Computed values

When Ge1 Mg1 O3 (space group C2/m) is calculated with PBEsol, the smallest interatomic separation is 1.736 Å.
When Ge1 Mn2 Si1 (space group P21) is calculated with PBE, the smallest interatomic separation is 2.298 Å.
When Ba1 S1 Se1 (space group Cc) is calculated with PBE, the smallest interatomic separation is 2.292 Å.
When the (100) surface plane of H1 In1 O2 (space group Pmn21) (4.9 Å film) is calculated with LDA (remark: doubtful), the smallest interatomic separation is 1.089 Å.